compound; case; functional; remark; result
reaction CO* → C* + O* on Al/Ni-terminated NiAl(110) precovered with 8.5 CO per nm²; slab cell with a surface area of 0.94 nm²; RPBE//rev-vdW-DF2; "not checked against measurements; the surface itself rearranges"; reaction energy (each species adsorbed separately) 0.16 eV
CHC + O → C2 + OH reaction with all species adsorbed on W(110); -; rev-vdW-DF2; not checked against measurements; reaction energy (each species adsorbed separately) 1.13 eV
bond scission of adsorbed CCHCHCHCCH₂CH₂CO that gives CCHCHCHCCHCH₂CO* and H* on rhodium (211); -; optB88-vdW//rev-vdW-DF2; not checked against measurements; reaction energy (each species adsorbed separately) -0.37 eV
step RuCl* + H* ⟶ HCl* + Ru* on the Ru(0001) slab; -; r²SCAN+rVV10//rev-vdW-DF2; this method puts whole depositions too far uphill; reaction energy (each species adsorbed separately) 2.01 eV
surface-mediated loss of the CH₃C(O)CHC(CH₂)O ligand, Co(CH₃C(O)CHC(CH₂)O)* → Co* + CH₃C(O)CHC(CH₂)O*, on Al/Co-terminated CoAl(110); -; r²SCAN+rVV10//rev-vdW-DF2; "this method puts whole depositions too far uphill; the energy of spin polarization is rev-vdW-DF2's; the program warned about an electronic state; the slab's lower magnetic state isn't used"; reaction energy (each species adsorbed separately) 0.10 eV
amorphous SiO₂ with 4.1 OH/nm²; "reaction O-H* + RuO4 → O-RuO3(OH)* at a full inhibitor layer of butanoic acid (bound by nPrCOOH + OH* → C4H7O2* + H2O; 3.4 per nm²), in-plane cell area 1.45 nm²"; rev-vdW-DF2//r²SCAN+rVV10; "not checked against measurements; one patch of a glass that a learned potential made; the slab has a lower form"; reaction energy (from the separated reactants to the adsorbed products) 1.52 eV
reaction Ti(CH3CH(CH3)O)* + H* → Ti* + CH3CH(CH3)OH* on Si-terminated C49-TiSi2(021) (axes a < c < b); -; r²SCAN+rVV10//rev-vdW-DF2; this method puts whole depositions too far uphill; reaction energy (each species adsorbed separately) 2.00 eV
the reaction Ti(CH3CH(CH3)O)3(NH2)* → Ti(CH3CH(CH3)O)2(NH2)* + CH3CH(CH3)O* on N/Ti-terminated TiN(100); -; rev-vdW-DF2; this method puts whole depositions too far uphill; reaction energy (each species adsorbed separately) 1.36 eV
clean (111) surface of copper; "reaction [C2H5S]* + HfCl4 → Cl* + [C2H5S]HfCl3 at a full inhibitor layer of ethanethiol (bound by EtSH → C2H5S* + ½ H2; 6.1 per nm²), in-plane cell area 1.48 nm²"; optB88-vdW//r²SCAN+rVV10; not checked against measurements; reaction energy (from the separated reactants to the adsorbed products) 0.73 eV
cyclo[CH(CH₃)CH₂CH₂CH₂CH₂]* + * → cyclo[C(CH₃)CH₂CH₂CH₂CH₂]* + H* over Ir(111); -; r²SCAN+rVV10//rev-vdW-DF2; not checked against measurements; reaction energy (each species adsorbed separately) -0.11 eV
AlN(000-1):H; reaction H* + H* → H2(g) (recombinative desorption) at two neighbouring top atoms (N-H and N-H), 0.75 ML H coverage, 1.00 nm² surface cell; RPBE//r²SCAN+rVV10; "not checked against measurements; the path was followed in a higher electronic state"; "reaction energy (to the adsorbed products, before desorption) 4.55 eV; desorption energy of the gaseous product -0.04 eV"
amorphous Si₄₀O₇₀ (SiOₓ, x = 1.75); reaction Si-O + HF → Si-F + H-O of one molecule with one Si-O bond, site selected for a low-lying product state, Si–O distance 1.63 Å, first shell of 4 O for the attacked Si and 2 Si for the leaving O, Si–O–Si = 139°; r²SCAN+rVV10; "this method missed its lab check on reaction energies; the glass is a bond-switching model"; reaction energy (from the free gas and the empty glass, negative if favourable) -1.02 eV
bond scission of adsorbed SiH₃Cl that gives SiH₃* and Cl* on molybdenum (110); -; rev-vdW-DF2; not checked against measurements; reaction energy (each species adsorbed separately) -0.99 eV
surface scission of the Co–CH₃CH(CH₂)NC(CH₃)NCH(CH₃)CH₃ bond, Co(CH₃CH(CH₂)NC(CH₃)NCH(CH₃)CH₃)* → Co* + CH₃CH(CH₂)NC(CH₃)NCH(CH₃)CH₃*, on CoSi(100) with mixed Co/Si termination; -; RPBE//rev-vdW-DF2; this method puts whole depositions too far uphill; reaction energy (each species adsorbed separately) 0.28 eV
methyl-terminated OSG (SiCOH) with Me/Si ≈ 0.67 (Si₂₇C₁₈O₄₅H₅₄ cell); reaction Si-CH3 + CH3OH → Si-OCH3 + CH4 of one molecule with one Si-CH3 bond, one typical bond, r = 1.83 Å, θ(Si–C–X) = 109°/111°/112°, nearest neighbors of attacked Si: 3 O and 1 C, of leaving C: 3 H and 1 Si; rev-vdW-DF2 on r²SCAN+rVV10 geometries; "the same calculation in r2SCAN+rVV10 missed its lab check on reaction energies; the glass is a bond-switching model"; reaction energy (from the free gas and the empty glass, with the by-product removed to the gas, negative if favourable) -1.23 eV
otherwise clean Si(001)-2×1; "reaction BCl* → B* + Cl* (decomposition of an adsorbed fragment; the group's Cl moves to a surface Si atom that is bonded to its site) bridging neighbouring atoms of two dimers in one row (Si and Si), 2.36 nm² cell"; HSE06-D3(BJ)//r²SCAN+rVV10; "not checked against measurements; a state with two lone dangling bonds may have a lower, spin-polarized form; the surface rearranged as it relaxed"; reaction energy 0.32 eV